Computed values

PBEsol gives hcp Ru asymmetric 64° GB (8 -9 1 12)/(3 2 -5 -18) with interstitial O (ML-potential energy ranking 47 of 159 (1 = lowest energy), solute loading 0.8 atoms per nm²) (remark: not checked against measurements) an E_seg relative to the most stable site in bulk Ru (negative if bound) of -1.66 eV.